DFT results

HSE06 predicts that the complex formed by a substitutional carbon impurity at the oxygen site and interstitial hydrogen (C_O–H_i) in monoclinic hafnium(IV) oxide (P21/c, monoclinic) (remark: C_O–H_i(+7) may not be converged; the host may rearrange around C_O(+6); C_O(+6) may not be converged) has a pair binding energy ((C_O–H_i)^••••••• from C_O^•••••• + H_i^•, energy released on pairing) of -1.83 eV.
r²SCAN gives the complex formed by a substitutional carbon impurity at the oxygen site and a substitutional lanthanum impurity at the zirconium site (C_O–La_Zr) in monoclinic zirconium(IV) oxide (P21/c, monoclinic) a pair binding energy ((C_O–La_Zr)^× from C_O^• + La_Zr′, energy released on pairing) of 0.77 eV, a pair binding energy ((C_O–La_Zr)′ from C_O^× + La_Zr′, energy released on pairing) of 0.69 eV and a pair binding energy ((C_O–La_Zr)′′′ from C_O′′ + La_Zr′, energy released on pairing) of -0.80 eV.